Simulation summary

## gaseous HfH2Cl, name: chlorodihydridohafnium
ωB97M-V//ωB97X-D3(BJ) results
remark: spin-contaminated
H 1s character of the added electron's orbital in the geometry-optimised anion: 5 %